With DD-RSH-CAM, we obtain for Pb-site Sr (Sr(Pb)) in galena (PbS) (Fm-3m) a d_NN(Sr–S) at q = 0 of 2.95 angstrom and a displacement of Sr from the lattice site in charge state 0 of 0.00 angstrom.